DFT results

clean (111) surface of copper, surface Cu atom (bonded to 9 Cu, and to Si of the adsorbate; 0.1 Å above the adsorbate-free surface's top heavy atom) beside the adsorbed product of the step SiH2* → SiH* + H* (earlier: SiH4 dissociates at its bond to H, then the fragment gives H to the face), areal coverage of 1.14 per square nanometer by r²SCAN+rVV10 (remark: the product may have lower forms) → shortest Cu–Cu bond length 2.50 Å, Cu-Cu bond length (max) 2.59 Å, substrate–adsorbate bond distance d(Cu–Si) 2.42 Å